Formula, Space group, Case, Functional, Remark, CBM effective mass [m0]
YScGa2N4, R-3m, -, DFT-PBE, -, 0.31
MgCd2Zn3O6, Cm, +2.4% biaxial strain in the (100) plane, DFT-PBEsol, -, 0.12
Y3In5N8, Cmm2, -, DFT-PBE, -, 0.17
ordered W0.5Mo0.5O3, P2_1/m, "+3% biaxial strain in the (001) plane, other dimensions held", rev-vdW-DF2, -, 0.80
In2GaAlO6, R3, -, DFT-PBE, -, 0.21
Pb2SnSe2Te, I4mm, -, DFT-PBE, doubtful: the gap is so narrow that the bands may be inverted, 0.17
TaNbO5, P21/m, +3.38% shear strain between [010] and [100], DFT-PBEsol, -, 0.61
CaH2GeO4, I-42d, -, vdW-DF-cx, -, 0.43
HfZr2TiO8, I-42m, -, DFT-PBEsol, -, 2.89
hexagonal GeO2, -, +3% biaxial strain in the (0001) plane, DFT-PBEsol, -, 0.42
BaK2S2, P-3m1, +0.5% uniaxial strain along [11-20], r²SCAN+rVV10, -, 0.36
HfCl4, P2/c, -, DFT-PBE, doubtful, 3.24